DFT results

formula  case  method  remark  C_Q (e²qQ/h) of ¹¹⁵In [MHz]  asymmetry η$_Q$ of the quadrupole coupling tensor
low-density non-crystalline InGaZnO$_4$ (mass density 5.53 g/cm³)  In atom (bonded to 6 O at 2.08 to 2.55 Å), defect-free, quenched sample 8  r²SCAN  such values missed their lab check, which had only other elements; a learned potential made the glass  -188  0.42